baddeleyite-type hafnium oxide, rhodium-for-hafnium substitution (RhHf), charge -2, spin 1/2, about C1 symmetry, nucleus: O with 3 Hf at 2.08 to 2.14 Å, 2.54 Å from the atom with the most spin
functional: r2SCAN on HSE06 geometries
remark: the sign means little, as η is near 1
¹⁷O CQ: -0.68 MHz